First-principles data

Calculations on the point defect Sn_S in ordered GeSe₀.₂₅S₀.₇₅ (space group P1̄) (ordered alloy, Wyckoff position 2i, coordinated by 3 Ge at an average distance of 2.43 Å) with r2SCAN+rVV10 (remark: this charge state isn't settled) yield a m_loc(Sn), q = +3, PAW-sphere projection of 0.10 μB, a m_loc(Sn), q = +1, PAW-sphere projection of 0.13 μB and a m_loc(Sn), q = -1, PAW-sphere projection of 0.19 μB.
With DD-PBE0 on HSE06 geometries, we obtain for Ca on Ga's site next to Mn on Ga's site in wurtzite GaN (space group P63mc) (charge -1, spin 2, about Cs symmetry, nucleus: Ga with 4 N at 1.90 to 1.96 Å, 3.29 Å from the atom with the most spin, mean of 2 alike) (remark: the isotropic part lacks core polarization) a Fermi contact term for ⁶⁹Ga of 12.0 MHz and a dipolar hyperfine coupling T(⁶⁹Ga) (A∥ = A_iso + 2T) of 0.73 MHz.
With r2SCAN+rVV10, we obtain for m-Hf₀.₅Zr₀.₅O₂ (P21/c) (Hf₁₆Zr₁₆O₆₄ SQS supercell, one configuration, matched to the polar phase's (011) plane at -1% biaxial strain, own lowest-energy orientation) an average bond length of Hf of 2.131 Å and an average bond length of Zr of 2.144 Å.
With PBEsol (partly with r2SCAN force constants) + T-matrix and Boltzmann transport, we obtain for the point defect Crᵢ in wurtzite aluminum nitride (q = +3, S = 3/2, without phonon–carrier scattering, n_def = 1×10²⁰ cm⁻³) (remark: the same calculation in r2SCAN missed its lab check on dopants that give free carriers; the defect's scattering is probably a little low; leaves out scattering by the defect's spin or reorientation) a mean phonon relaxation rate due to defect scattering at 2 THz of 1.5 ns⁻¹, a mean phonon relaxation rate due to defect scattering at 3 THz of 17 ns⁻¹, a mean phonon relaxation rate due to defect scattering at 4 THz of 150 ns⁻¹, a mean phonon relaxation rate due to defect scattering at 6 THz of 140 ns⁻¹, a mean phonon relaxation rate due to defect scattering at 8 THz of 170 ns⁻¹ and a mean phonon relaxation rate due to defect scattering at 12 THz of 220 ns⁻¹.
Calculations on a regular Si-Ge bond near the interface of SiO2 on Ge(001) (0.2 Å into the amorphous SiO2 from interface 2, total charge 0, reaction: Si-Ge + HF → Si-F + H-Ge) with HSE06 (remark: one path at one site in one model; an end point may not be fully relaxed; the path dips below its start; not checked against measurements) yield an energy of the reaction-path starting point relative to the neutral site and HF at infinite separation of -0.06 eV.
With RPBE ΔSCF on r2SCAN+rVV10 geometries, we obtain for a surface Pt atom (bonded to H and 9 Pt; 0.1 Å above the adsorbate-free surface's top heavy atom; one of 2 alike) beside reacted dicobalt hexacarbonyl tert-butylacetylene (split into C12H9Co2O6 (on Pt) and H (on Pt)) on adsorbate-free Pt(111) (θ = 0.94 nm⁻²) (remark: its lab check passed, but had no case like this; other products may be lower) a Pt 4f7/2 binding energy (referenced to the Fermi level, calibrated to one measured line) of 70.89 eV and a Pt 4f7/2 BE shift from the substrate signal of -0.17 eV.
With RPBE//rev-vdW-DF2, we obtain for the reaction Ni(CH3N(CH3)CH2CHN(CH3)CH3)Cl2* → NiCl2* + CH3N(CH3)CH2CHN(CH3)CH3* on Ni/Si-terminated NiSi(010) (axes b < a < c) (remark: may include a sideways shift of the top layer, which this method favours; further bonds break past the saddle) an activation barrier relative to the adsorbed reactant of 0.02 eV.
Calculations on the reaction O-H* + InMe3 → O-InMe2* + CH4 (first ligand exchange) on dried amorphous SiO2, with strained, exposed Si and 1.4 free OH per nm² (1.45 nm² cell) with HSE06-D3(BJ)//r2SCAN+rVV10 with a ωB97M-V cluster correction (remark: r2SCAN+rVV10 missed its lab check on barriers; one patch of a glass that a learned potential made) yield an energy of the activated complex with the isolated reactants taken as zero of -0.28 eV and a reverse activation energy relative to the adsorbed products of 1.59 eV.